Q: What does DFT (PBEsol) give for Hg2Cd6S7Se in P3m1 ((11-20) in-plane biaxial strain of +1%)?
A: The strain-induced change in total energy is 1.217 meV per atom and the average in-plane stress (tensile positive) is 0.788 GPa.

Task: estimate the r2SCAN meta-GGA result for CsPbInCl6 in P312 ((0001) in-plane biaxial strain of -1.5%).
Answer: strain-induced change in total energy 1.360 meV per atom and average in-plane stress (tensile positive) -0.364 GPa

Q: What does PET-OMAD-S (machine-learned potential) give for PdGa5 in I4/mcm (+4.5% shear strain between [110] and [001])?
A: The strain-induced change in total energy is 2.221 meV per atom and the shear stress τ is 0.920 GPa.

Task: estimate the r2SCAN meta-GGA result for Ag3AuCd2O8 in P-1 ((010) in-plane biaxial strain of -2.4%).
Answer: strain-induced change in total energy 9.072 meV per atom and average in-plane stress (tensile positive) -4.726 GPa